According to MS1, Pd2Au (Immm) has a mean density of states in a window of roughly ±0.2 eV centred on EF of 1.376 states/eV per atom and an average band velocity magnitude at EF of 2.974 10⁵ m/s.